Q: What does r2SCAN+rVV10 give for the etch step (*O)SiCl3 + HCl(g) + H2O(g) → *OH + H2O(g) + SiCl4(g) (HCl breaking the last Si-O back bond, with H2O as the proton's relay; once the site has reacted with 1 HCl) on α-quartz SiO2(0001) with 9.7 geminal silanols per nm² (1.44 nm² cell) (remark: a lower adsorbed state, with the proton already passed, may exist)?
A: The ZPE correction to Ea (adsorbed state → TS) is -0.11 eV and the ΔZPE for co-adsorption of both molecules prior to reaction is 0.15 eV.

Task: estimate the DLPNO-CCSD(T)/CBS//B3LYP-D4 plus ωB97M-V/SMD solvation result for Si–Ge bond cleavage in SiH(OH)2-GeH3 (a cluster model of SiGe) by HF in aqueous solution (3 additional explicit water molecules, 1 M etchant, associative mechanism) (remark: this method missed its lab check; in ωB97M-V/SMD it lies below a neighboring minimum, so is no barrier from that side).
Answer: free energy of the third activated complex (H transfer) relative to the sum of the individual reactant free energies at 25 °C 33.5 kJ mol⁻¹

Task: estimate the optB88-vdW//r2SCAN+rVV10 result for the reaction MoOCl4 → MoOCl3* + Cl* at a full inhibitor layer of ethanol (bound by EtOH → C2H5O* + ½ H2; 6.7 per nm²) on pristine (100) surface of TiN (A = 1.78 nm² per cell) (remark: not checked against measurements; a product has no bond to the surface, and might desorb).
Answer: energy change of reaction from isolated reactants to adsorbed products -1.47 eV

Task: estimate the r2SCAN+rVV10 result for the etch step (*Ge)(*GeH)(*Si)Si(OH) + H2O(g) → (*Ge)(*GeH)Si(OH)2 + *SiH (H2O breaking the Si-Si back bond) on (2×1)-reconstructed Si0.5Ge0.5(100) surface with each dimer atom terminated by one hydrogen atom (reactant geometry at Si: r(Si–O) = 1.66, r(Si–Si) = 2.36, r(Si–Ge) = 2.40 and 2.47 Å, scissile bond 2.36 Å, A_cell = 1.22 nm²) (remark: one random arrangement of the alloy).
Answer: Si-O distance at the transition state (a bond that the reaction forms) 1.82 Å, Si-H distance at the transition state (a bond that the reaction forms) 2.07 Å, oxygen–hydrogen separation in the transition state for the bond that breaks 1.04 Å, scissile Si–Si bond length in the transition-state geometry 3.14 Å and lower bound on the wavenumber of the unstable (imaginary) mode at the TS 200 cm⁻¹

Q: What does harmonic transition-state theory on RPBE//rev-vdW-DF2 give for the reaction RhCp(CO)2* → Rh(cyclo[CCHCHCHCH])(CO)2* + H* on Rh(211) (remark: the barrier may be too low, as DFT didn't follow the whole path; it probably has a faster way to split)?
A: The common logarithm of the rate constant of the back reaction in s⁻¹ per site, at 300 °C and unit coverages is 9.8 and the reactive sticking coefficient at 300 °C (log10) is 0.0.

Q: What does HSE06 + transition-state theory with a kT/h prefactor give for an O vacancy near the interface of amorphous Al2O3 on amorphous InGa3Zn2O8 (2.3 Å into the amorphous InGa3Zn2O8 from interface 2, total charge +1, reaction: H in the O vacancy → the vacancy + H on a nearby anion) (remark: one path at one site in one model; not checked against measurements)?
A: The decadic logarithm of the forward rate constant in 1/s, corrected for zero-point energy, at 125 °C is -2.5 and the decadic logarithm of the forward rate constant in 1/s, corrected for zero-point energy, at 400 °C is 4.0.

Q: What does HSE06 on r2SCAN geometries give for a Ga atom (neighbours O at 1.80, 1.85, 1.88 and 1.97 Å; nearest metal Zn at 2.94 Å; 4.08 Å from the defect) at an O vacancy (charge +1; the missing O was bonded to 2 In, 1 Ga and 1 Zn; nearest metals Ga at 1.8 Å, Zn at 2.3 Å, In at 2.4 Å, In at 3.1 Å and Ga at 3.7 Å) in InGaZnO4 (amorphous, low density, 5.24 g/cm³) (remark: not checked against measurements; a learned potential made the glass; this method's Ga and In couplings were 30 to 70% too small in two measured radicals; the isotropic part lacks core polarization; this form is never the stable one in HSE06)?
A: The ⁶⁹Ga isotropic HFC constant is 81.7 MHz, the smallest-magnitude principal value of the ⁶⁹Ga hyperfine tensor is 76.7 MHz, the principal ⁶⁹Ga hyperfine coupling constant of intermediate magnitude is 77.4 MHz and the principal ⁶⁹Ga HFCC (largest in magnitude) is 91.1 MHz.

Q: What does ωB97M-V/SMD//B3LYP-D4 give for the first intermediate in the aqueous cleavage of the Si-O bond of Si(CH2NH2)(OH)2-OSiH3 (a cluster model of a low-k film or a silane's monolayer) by HF with H3O⁺ (3 further explicit waters, etchant at 1 mol/L, its parts already together, associative path; at this point: adduct)?
A: The Wiberg index of the scissile Si–O bond to the leaving group is 0.70, the IAO atomic charge at the Si centre is 1.82 e, the leaving-oxygen IAO charge is -1.02 e and the Si-F Wiberg bond order (new bond) is 0.45.

Task: estimate the HSE06 on r2SCAN geometries result for a Ga atom (bonded to 4 O; 3.66 Å from the defect) at an O vacancy (charge +2; the missing O was bonded to 2 In and 1 Ga; nearest metals In at 2.2 Å, Ga at 2.3 Å, In at 2.6 Å, In at 3.0 Å and Ga at 3.4 Å) in amorphous In-Ga-Zn-O (In:Ga:Zn = 3:2:1) (remark: such values missed their lab check; a learned potential made the glass).
Answer: C_Q (e²qQ/h) of ⁷¹Ga 12.8 MHz

Q: What does r2SCAN+rVV10 + harmonic transition-state theory on rescaled rev-vdW-DF2 geometries and vibrations give for N diffusion from below toward the Si-terminated (111) facet of C54 TiSi2 (axes a < b < c, 1.5 N atoms/nm², from its most stable site up to 2.15 Å deep to that on the surface) (remark: not checked against measurements; the clean surface is partly reconstructed)?
A: The rate constant at 200 °C expressed as log₁₀(k/s⁻¹) is 7.5, the rate constant at 300 °C expressed as log₁₀(k/s⁻¹) is 8.5 and the rate constant at 400 °C expressed as log₁₀(k/s⁻¹) is 9.1.

Q: What does RPBE//r2SCAN+rVV10 give for the removal of one surface atom as AlCl3(g) on initially clean Al(111) after adsorption of 3.6 Cl atoms per nm² (surface area of 0.83 nm² per cell) (remark: not checked against measurements; a rebuilt layer, which a real surface needn't reach; an upper bound)?
A: The E_removal (easiest site found, any ligands from the surface) is 0.35 eV.

Q: What does LAK on r2SCAN geometries give for an O atom (bonded to 1 In, 1 Ga and 1 Zn at 1.82 to 2.13 Å) in amorphous In-Ga-Zn-O (In:Ga:Zn = 2:2:1) (undefected host, quenched structure no. 1) (remark: such values missed their lab check; a learned potential made the glass)?
A: The ¹⁷O C_Q is 4.81 MHz.

Task: estimate the r2SCAN+rVV10 result for a single Cu adatom on Ru(0001) with W in a quarter of its top layer (remark: the added element's arrangement is assumed).
Answer: nearest-neighbor Ru distance at the saddle point of the minimum-barrier hop 2.41 Å, Δz from the clean surface's topmost atom, at the saddle point of the hop with the lowest activation energy 2.01 Å, Bader charge at the saddle point for the most favorable hop -0.01 e and adatom spin moment magnitude (Hirshfeld) at the lowest-barrier hopping saddle point 0.00 μ_B

Task: estimate the PBE0-D3(BJ) result for the gas-phase reaction As(NCO)3 → As(NCO)2 + NCO.
Answer: r(As-N), leaving ligand, reactant geometry 1.840 Å, total bond order to the leaving ligand (Wiberg-Mayer analysis) 0.81, relaxed force constant (1/compliance constant) of the scissile bond 274 N/m, q_Bader(leaving ligand) in the reactant -0.58 e and electronic dissociation energy to unrelaxed fragments 334 kJ mol⁻¹

Q: What does r2SCAN on HSE06 geometries give for a substitutional cobalt impurity in silicon (Si) (charge -1, spin 1, about Cs symmetry, nucleus: Si with 4 Si at 2.34 to 2.36 Å, 3.9 Å from the atom with the most spin)?
A: The spin density integrated over the atom's Voronoi cell is 0.023 electrons.

Q: What does r2SCAN on r2SCAN+rVV10 geometries give for a Si atom (in C3H9Si; bonded to 3 C, and to 2 Cu of the surface) of the adsorbed product of the step SiMe3(NMe2) → SiMe3* + NMe2* on Cu(100) (clean surface) (at a coverage of 0.99/nm²) (remark: the product may have lower forms)?
A: The ground-state partial charge on Si from Bader analysis is 2.01 e, the Q_Bader of Si (final state, incl. core-hole charge) is 1.12 e and the extra electrons in the adsorbate's Bader volumes with the core hole relative to the ground state (overestimate of charge transfer) is 0.89.

Q: What does r2SCAN-D4//ωB97X-D3(BJ) give for the gas-phase reaction e + IrOCl3 → IrCl3 + O⁺ + 2e (remark: not checked against measurements)?
A: The Eth (thermochemical, 0 K) is 17.86 eV.

Task: estimate the RPBE//rev-vdW-DF2 result for cyclo[CH2CH2CH2CHCH]* -> cyclo[CH2CH2CHCHCH]* + H* on Si-terminated Mo5Si3(110).
Answer: Ea from the adsorbed reactant 1.09 eV and apparent activation barrier, referenced to the gas-phase reactant 0.53 eV

Task: estimate the PBEsol result for an isolated Mo adatom on W(110) whose top layer contains Cu at a fraction of 1/4 (remark: the same calculation in r2SCAN+rVV10 missed its lab check on metal adatoms; the added element's arrangement is assumed).
Answer: adsorption energy relative to the free atom (negative = bound) -6.172 eV

Task: estimate the HSE06 (partly with r2SCAN force constants) + T-matrix and Boltzmann transport result for P on In's site in zinc-blende InAs (F-43m) (charge +2, no free-carrier scattering, 1e20 defects/cm³) (remark: the same calculation in r2SCAN missed its lab check on dopants that give free carriers; the defect's scattering is probably a little low).
Answer: average phonon-defect scattering rate at 0.5 THz 0.046 ns⁻¹, average phonon-defect scattering rate at 1 THz 1.2 ns⁻¹, average phonon-defect scattering rate at 1.5 THz 31 ns⁻¹ and average phonon-defect scattering rate at 2 THz 73 ns⁻¹

Q: What does harmonic transition-state theory on optB88-vdW//rev-vdW-DF2 give for SiHI2* ⟶ SiI2* + H* at the Ni-terminated (100) facet of δ-phase Ni2Si (lattice constants b < a < c) (remark: the same calculation in rev-vdW-DF2 missed its lab check on barriers)?
A: The log10 kf(200 °C) in s⁻¹ is 9.8, the log10 kf(300 °C) in s⁻¹ is 10.4 and the log10 kf(400 °C) in s⁻¹ is 10.9.

Q: What does HSE06-D3(BJ)//r2SCAN+rVV10 give for the reaction O-H* + SiH(NMe2)3 → O-SiH(NMe2)2* + HNMe2 (first ligand exchange) on hydroxylated monoclinic ZrO2(-111), with 4.5 bridging OH per nm² (1.33 nm² cell) (remark: r2SCAN+rVV10 missed its lab check on barriers)?
A: The TS energy vs. separated reactants is -0.78 eV, the reverse activation energy from the adsorbed products is 0.73 eV and the energetic span of the reaction path, desorption included (largest rise from any state to a later one) is 0.61 eV.

Task: estimate the PBEsol result for tetragonal (P42/nmc) Hf0.5Zr0.5O2 co-doped with Y on 6.25% and Ga on 6.25% of the cation sites, with compensating vacancies on 3.12% of the O sites (fully relaxed, single Hf14Zr14Y2Ga2O62 SQS) (remark: not checked against measurements; the tetragonal cell is distorted, and is tetragonal only on average; the cell is held, and may deform if free).
Answer: mean optical dielectric constant 5.21

Q: What does optB88-vdW//r2SCAN+rVV10 give for the reaction O-H* + MoOCl4 → O-MoOCl3* + HCl on amorphous Al2O3 surface bearing 7.2 OH groups per nm² (A = 1.11 nm² per cell) (remark: not checked against measurements; one patch of a glass that a learned potential made; the slab has a lower form)?
A: The overall reaction energy, separated reactants to separated products (annealed surface) is -1.30 eV.